* clean In0.5Ga0.5As(110) surface, surface As atom (bonded to 2 Ga and In, and to F of the adsorbate; 0.6 Å below the adsorbate-free surface's top heavy atom) beside reacted XeF2 (split into Xe (with no bond to the surface), F (on Ga) and F (on As)), coverage 0.69 per nm²: PBEsol ΔSCF on r2SCAN+rVV10 geometries (remark: its lab check passed, but had no case like this; the alloy is an ordered stand-in; other products may be lower) As 3d5/2 relative binding energy (substrate line set to zero) 1.26 eV